Calculated properties

[Tersoff (force field)] BeO [P42/mnm], -0.5% uniaxial strain along [001]: energy relative to the unstrained cell = 0.292 meV/atom, uniaxial stress, positive in tension = -2.357 GPa
[PBEsol] La6MoO12 [R-3], -0.75% biaxial strain in the (10-10) plane: energy relative to the unstrained cell = 1.141 meV/atom, mean in-plane stress, positive in tension = -1.577 GPa
[PET-MAD-S 1.6 (machine-learned potential)] CaCo2Si2 [I4/mmm], -1.2% (001) biaxial strain: energy relative to the unstrained cell = 3.392 meV/atom, mean in-plane stress, positive in tension = -3.106 GPa
[LDA] Al3RhS6 [R-3], uniaxial strain ∥ [0001]: -0.8%: energy relative to the unstrained cell = 0.328 meV/atom, uniaxial stress, positive in tension = -0.759 GPa
[PBEsol] Cd2SeTe [P-4m2], -0.75% uniaxial strain along [001]: energy relative to the unstrained cell = 0.136 meV/atom, uniaxial stress, positive in tension = -0.179 GPa
[LDA] Br2CY2 [R-3m], under +1.2% shear between [11-20] and [0001]: energy relative to the unstrained cell = 0.111 meV/atom, shear stress = 0.134 GPa
[SevenNet-l3i5 (machine-learned potential)] AlLu [Pm-3m], uniaxial strain ∥ [001]: +0.8%: energy relative to the unstrained cell = 0.034 meV/atom, uniaxial stress, positive in tension = 0.049 GPa
[PBEsol] chlorargyrite (AgCl), uniaxial strain ∥ [111]: -0.8%: energy relative to the unstrained cell = 0.054 meV/atom, uniaxial stress, positive in tension = -0.106 GPa